| Compound | Symmetry | Case | Functional | Density of states N(E) averaged over approximately EF ± 0.2 eV [states/eV per atom] | Mean Fermi velocity ⟨vF⟩ [10⁵ m/s] |
|---|---|---|---|---|---|
| VGa | Cmcm | on the lattice of TaGa | HSE12 | 0.195 | 3.939 |